First-principles data

## BaY₂BeO₅ (space group #140)
TASK results
calculated excess of the least direct gap over the band gap in TASK: 0.04 eV